Simulation summary

| crystal | space group | system | method | remark | lowest zone-center optical phonon frequency (negative if imaginary) [cm⁻¹] |
|---|---|---|---|---|---|
| CoCdSe2 | No. 115 | - | DFT-LDA | not the ground state | 49.08 |
| TaY2N3O | No. 71 | - | HISS | - | -205.5 |
| C8H6O4 | No. 2 | under 4 GPa | r2SCAN+D3(BJ) | - | 90.72 |
| Au2SrS2 | No. 164 | - | PET-OMAD-S (machine-learned potential) | - | 34.87 |
| BiAg4 | No. 12 | - | HSE | - | 59.59 |
| Al3Co2Nb | No. 123 | - | GGA-PBEsol | - | 137.6 |
| PtBa4SI2 | No. 10 | - | MACE-MPA-0 (machine-learned potential) | - | 40.44 |
| AlZn4Zr5 | No. 123 | - | GGA-PBEsol | - | 59.64 |
| Sn3Ge7 | No. 119 | - | PET-OMat-S (machine-learned potential) | - | 31.03 |
| IrInF6 | No. 148 | - | PET-MAD-S 1.6 (machine-learned potential) | - | 137.9 |
| PtHgF6 | R-3 | - | SevenNet-l3i5+D3(BJ) (machine-learned potential) | - | 85.32 |
| MnRh2S4 | Fd-3m | - | PET-OMat-S (machine-learned potential) | - | 62.98 |
| SnSr2GeO6 | No. 12 | - | MACE-MPA-0 (machine-learned potential) | - | 64.67 |
| Au6Si | R-3m | - | SevenNet-l3i5 (machine-learned potential) | - | -74.05 |
| AgAu8 | No. 139 | - | SevenNet-l3i5 (machine-learned potential) | - | 57.81 |
| InCu2Sn4 | R-3m | - | PET-OMat-S (machine-learned potential) | - | 42.33 |
| Gd3CaSe4 | No. 65 | - | r²SCAN | not the ground state | 50.08 |
| CdAg2GeS3Se | No. 8 | - | PET-OMat-S (machine-learned potential) | - | 35.29 |
| Zr2SrBaO6 | No. 38 | - | MACE-MPA-0 (machine-learned potential) | - | -38.99 |
| Ba5SSe4 | No. 71 | - | SevenNet-0 (machine-learned potential) | - | 46.59 |
| Mo2V3Hf2 | No. 166 | - | MACE-MPA-0 (machine-learned potential) | - | 80.04 |
| CoMo5Ti2 | No. 47 | - | GGA-PBEsol | - | 115.5 |
| Cd2CoPtN | P4/mmm | - | PET-OMat-S (machine-learned potential) | - | -37.04 |
| Pt3Ti5 | No. 115 | - | PET-MAD-S 1.6 (machine-learned potential) | - | 81.87 |
| L12 Al3Ti | No. 221 | -2% uniaxial strain parallel to [110] | GGA-PBEsol | - | 262.2 |
| RuNbN | No. 129 | - | MACE-MPA-0 (machine-learned potential) | - | 78.85 |
| Ga4SbSe3 | No. 139 | - | GGA-PBEsol | - | 19.40 |
| Mo6ZrP4 | No. 187 | - | SevenNet-0 (machine-learned potential) | - | 53.46 |
| Bi2CuAgBa | No. 129 | - | HSE | - | 25.38 |
| Si3NbO8 | Cmmm | - | MACE-MPA-0 (machine-learned potential) | - | -364.2 |
| CuUC2 | No. 129 | - | MACE-MPA-0 (machine-learned potential) | - | 83.48 |
| PtNi4Co3 | No. 10 | - | PET-OMat-S (machine-learned potential) | - | 121.7 |